Simulation summary

With GGA-PBEsol, we obtain for a 2D form of 3R-NbSe2 (2 ML) an electronic density of states near the Fermi level (within about 0.2 eV) of 0.842 states/eV per atom.

With GGA-PBEsol, we obtain for the (11-20) facet of SnPdAg2 (space group P3m1, No. 156) (6.1 Å thick film) (remark: doubtful) an electronic density of states near the Fermi level (within about 0.2 eV) of 0.486 states/eV per atom.